formula; space group; functional; shear modulus (VRH average) [GPa]; VRH-averaged elastic modulus E [GPa]; maximum zone-centre phonon frequency ω_max of the modelled cell [cm⁻¹]; Poisson's ratio (Hill); polycrystalline P-wave velocity [km s⁻¹]; isotropic aggregate VS [km s⁻¹]
tetragonal SnCa₆SiO₂; I4/mmm, no. 139; MACE-MPA-0 (machine-learned potential); 43.59; 104.7; 349.1; 0.201; 6.136; 3.756